Simulation summary

crystal & symmetry & functional & result \\
\hline
LaPtSi & P-6m2 & DFT-PBEsol & ω$_{log}$ 10.7 meV; λ$_{L}$ (clean limit) 68 nm; ξ$_{clean}$ 26 nm; relative width of the superconducting gap distribution on the Fermi surface 40 %; λ⟨ω²⟩ 254 meV² \\
La$_{2}$NiPt & #38 & DFT-PBEsol & ω$_{log}$ 8.4 meV; λ$_{L}$ (clean limit) 49 nm; ξ$_{clean}$ 873 nm; λ⟨ω²⟩ 49 meV² \\
Li$_{4}$MoB$_{4}$ & #164 & DFT-PBEsol & ω$_{log}$ 32.5 meV; λ$_{L}$ (clean limit) 44 nm; ξ$_{clean}$ 674 nm; relative width of the superconducting gap distribution on the Fermi surface 215 %; λ⟨ω²⟩ 969 meV² \\
Sr$_{2}$Pd$_{2}$Ag & #71 & DFT-PBEsol & ω$_{log}$ 9.6 meV; λ⟨ω²⟩ 18 meV² \\
BaAgAu & #187 & DFT-PBEsol & ω$_{log}$ 6.2 meV; λ⟨ω²⟩ 15 meV² \\
Ba$_{4}$Hg$_{2}$P & #123 & DFT-PBEsol & ω$_{log}$ 6.6 meV; λ$_{L}$ (clean limit) 85 nm; ξ$_{clean}$ 279 nm; relative width of the superconducting gap distribution on the Fermi surface 46 %; λ⟨ω²⟩ 43 meV² \\
BaNF & C2/m & DFT-PBEsol & ω$_{log}$ 17.0 meV; λ⟨ω²⟩ 271 meV² \\
HfRe2 & Fd-3m & DFT-PBEsol & ω$_{log}$ 13.0 meV; λ$_{L}$ (clean limit) 52 nm; ξ$_{clean}$ 19 nm; relative width of the superconducting gap distribution on the Fermi surface 29 %; λ⟨ω²⟩ 263 meV² \\
HfTiMoB2 & Amm2 & DFT-PBEsol & ω$_{log}$ 24.0 meV; λ$_{L}$ (clean limit) 43 nm; ξ$_{clean}$ 457 nm; relative width of the superconducting gap distribution on the Fermi surface 67 %; λ⟨ω²⟩ 461 meV² \\
RaAcAu3Pb & P3m1 & DFT-PBEsol & ω$_{log}$ 4.8 meV; λ$_{L}$ (clean limit) 94 nm; ξ$_{clean}$ 2361 nm; λ⟨ω²⟩ 19 meV² \\
C11b Zr$_{2}$Pd & - & DFT-PBEsol & ω$_{log}$ 11.0 meV; λ$_{L}$ (clean limit) 51 nm; ξ$_{clean}$ 1797 nm; λ⟨ω²⟩ 83 meV² \\
SrCd$_{2}$ & #194 & DFT-PBEsol & ω$_{log}$ 9.3 meV; λ$_{L}$ (clean limit) 58 nm; ξ$_{clean}$ 3466 nm; λ⟨ω²⟩ 41 meV² \\